DFT results

formula	space group	system	theory	remark	result	experiment
Sn2CGe	P6_3mc, no. 186	under biaxial strain of -1.2% in the (10-10) plane	OFR2	-	calculated bandgap 0.00 eV	-
Sr2CoRuFe2Si4	C222, no. 21	-	r²SCAN+rVV10	-	ΔEf -0.39 eV per atom	-
IrIn6	P4/mmm, no. 123	under biaxial strain of +3% in the (110) plane	PBEsol	doubtful	ΔE vs. the undeformed cell 6.037 meV/atom	-
MoSi2-type Au2Al	-	+0.8% [110] uniaxial strain	EAM (force field)	without LO-TO splitting	highest optical phonon frequency at Γ 227 cm-1	-
Ti2CuB2	P4/mbm, no. 127	-	vdW-DF-cx	-	DOS near EF (about ±0.2 eV) 0.549 states/eV per atom	-
Mg2GeO4	Fd-3m	-1.5% uniaxial strain along [001]	GW (G0W0 from HSE06)	-	calculated bandgap 6.74 eV	Mg2GeO4 (spinel, Fd-3m): optical gap 5.1 eV (film, spectroscopic ellipsometry)
InGa2P3	P3m1, no. 156	under biaxial strain of +1.6% in the (0001) plane	PBEsol	-	cell volume per atom 22.3 Å3/atom	-
CsRbSn2O3	C2, no. 5	lattice fixed to that of CsKSn2O3	PBEsol	without LO-TO splitting	highest optical phonon frequency at Γ 647 cm-1	-
MgZn4SSe4	R3m	-	HLE16	-	CBM effective mass 0.23 m0	-
MgCdZn2Te4	P-42m	-	DD-RSH-CAM+SOC	-	calculated bandgap 2.25 eV	-
molybdenum diarsenide	C2/m, no. 12	under biaxial strain of -1.6% in the (001) plane	SCAN+rVV10	-	DOS near EF (about ±0.2 eV) 0.267 states/eV per atom	-
Co2NiSi6	P-3m1, no. 164	-	r2SCAN	-	electron-phonon resistivity at 300 K 8.0 μΩ cm	-